DFT results

Formula & Space group & System & Theory & Remark & Result \\
\hline
TaFe4Zn & F-43m & - & SOGGA11 & - & total magnetic moment per atom 0.96 μ_B/atom \\
monoclinic scandium oxyfluoride & P2₁/c, monoclinic & +1% biaxial strain in the (001) plane & r2SCAN meta-GGA & doubtful & hole effective mass (harmonic mean over directions) 1.603 m_e \\